First-principles data

Within PBE+D3(BJ), Ga3 In1 Se3 Te1 (P3m1) ((0001)-plane biaxial strain: +1.5%) is found to have a (0001) out-of-plane strain of -0.903 %.

Within PBE+D3(BJ), Ga2 Se1 Te1 (R3m) (remark: without LO-TO splitting) is found to have a maximum zone-center phonon frequency (no LO-TO splitting) of 288 cm-1.